| Formula | Case | Functional | Remark | Highest harmonic vibrational frequency of H [cm^-1] | net atomic charge of H from Bader analysis [e] |
|---|---|---|---|---|---|
| one H substituting for O in amorphous InGaZnO4 | charge -1, with H bonded to Ga at 1.55 Å, and 2.58 Å from the nearest O | DFT (r2SCAN) | a learned potential made the glass; this method's wavenumbers just missed their lab check | 1973 | -0.40 |